Calculated properties

Crystal	Symmetry	Theory	Remark	Highest zone-center phonon [cm-1]
BeZn2S3 (beryllium zinc sulfide)	Imm2	r2SCAN+D3(BJ)-ATM	without LO-TO splitting	544